r2SCAN+rVV10 with HSE06 band edges run on PbNa2I4 (space group Cmmm), substitutional tellurium impurity at the iodine site, site 4g at 0.24 0 0, in the growth that favours it most finished: formation energy at the VBM for charge state +2 = 1.36 eV, formation energy at the VBM for charge state +1 = 1.28 eV, formation energy at the VBM for charge state 0 = 1.71 eV, formation energy at the VBM for charge state -1 = 2.66 eV
r2SCAN with HSE06 band edges run on olivine Mg2SiO4, missing magnesium atom, site 4a at 0 0 0 (remark: further charges may be stable) finished: emission bandwidth at 300 K for electron capture by a center of charge -1 = 0.80 eV
r2SCAN run on MgB4(001) surface (space group Pnma), 2 B termination above MgB2 finished: mean of the two principal surface stresses (tension positive) = 0.8 N/m
HSE06 run on monoclinic Ga2O3, pair made of a substitutional carbon impurity at the oxygen site and a substitutional chlorine impurity at the oxygen site finished: μ_spin(q = +1) = 0 μ_B, μ_spin(q = -1) = 0 μ_B